## a free-standing (111) film of 5 cation layers cut from polar orthorhombic (Pca21) HfO2, polar axis c, 1×2 cell, with 1 × (OH⁻ added on the positive face and H⁺ added on the negative face) per 90 Å² cell
r2SCAN+rVV10 results
remark: not checked against measurements
layer-averaged cation Bader charge (cation layer 1, numbered from the positive face of the polarisation): 2.64 e
layer-averaged cation Bader charge (cation layer 2, numbered from the positive face of the polarisation): 2.66 e
layer-averaged cation Bader charge (cation layer 3, numbered from the positive face of the polarisation): 2.67 e
layer-averaged cation Bader charge (cation layer 4, numbered from the positive face of the polarisation): 2.67 e
layer-averaged cation Bader charge (cation layer 5, numbered from the positive face of the polarisation): 2.64 e